DFT results

We ran PBEsol on a neutral Gd vacancy in GdSF (P4/nmm) (24-atom cell, from the pure elements) and found that its defect formation energy is 9.4 eV. We ran r2SCAN on Zn2Rh2Y(100) (P4/mbm) (7.2 Å film) and found that its surface energy is 1.8 J/m2. When Ni3ScB2 (Imma) is calculated with PBEsol, the density of states within about 0.4 eV of the Fermi level is 0.551 states/eV per atom. When Ti4Fe2PdPtSb4 (I-4) is calculated with HSE06, the calculated band gap is 1.4 eV. When Zn substituting for Rh in Ti2Rh (I4/mmm) (1 in 9) is calculated with LDA, the substitution energy is 1.6 eV. We ran BEEF-vdW on CuHf3C (Cmcm) and found that its calculated band gap is 0.0 eV. When In at the Cd position (site 1 of 4) in ordered Cd0.5Hg0.5S0.625Te0.375 (Pm) (1 in 8) is calculated with r2SCAN, the calculated gap between filled and empty levels is 0.000 eV. When the (110) surface of ZnO (I4cm) (4.5 Å film) is calculated with r2SCAN, the surface energy is 1.2 J/m2. We ran N12 on a neutral H interstitial defect in Mo2SrSi2C (P4/mmm) (24-atom cell) and found that its density of states within about 0.4 eV of the Fermi level is 0.490 states/eV per atom. We ran r2SCAN on Y2Sb (I4/mmm) and found that its energy of formation is -1.0 eV/atom. When the (110) surface of Hf2FeCu (Fm-3m) (4.5 Å film) is calculated with r2SCAN, the surface energy is 1.9 J/m2. We ran r2SCAN+SOC on LaMg5Ba4(110) (P4/mmm) (5.9 Å film) (remark: doubtful: it includes the strain energy of another functional's geometry) and found that its surface energy is 0.5 J/m2. When a neutral S vacancy in Y3AsS2 (Immm) (30-atom cell, from the pure elements) is calculated with HSE06 (remark: doubtful: it includes the strain energy of another functional's geometry), the defect formation energy is 4.5 eV. When As at the O position in cubic spinel zinc gallium oxide (1 in 16) is calculated with PBEsol, the substitution energy is 6.8 eV. When Nb at the Al position (site 3 of 5) in titanium trialuminide (TiAl3) (I4/mmm) (8.33% Nb) is calculated with WC, the density of states within about 0.4 eV of the Fermi level is 0.440 states/eV per atom. When Pt at the Ni position in NiRb2Br4Cl2 (I4/mmm) (1 in 4) is calculated with r2SCAN+rVV10, the substitution energy is -0.5 eV.